Simulation summary

The (001) surface of orthorhombic Fe2Co in #69 (6.0 Å thick film) was studied in MEAM (force field), where its E_surf equals 2.4 J m⁻².

Within DFT (PBEsol), the (010) surface of orthorhombic TaPtAl2 in #26 (5.7 Å thick film) is found to have an E_surf of 2.4 J m⁻².

Within WC, the (110) surface of chalcopyrite CdGeP2 in I-42d (8.1 Å film) (remark: doubtful: it includes the strain energy of another functional's geometry) is found to have an E_surf of 0.7 J m⁻².

The (010) surface of monoclinic In2GaAlP4 in #8 (6.0 Å thick film) was studied in MACE-MPA-0 (machine-learned potential), where its E_surf equals 0.6 J m⁻².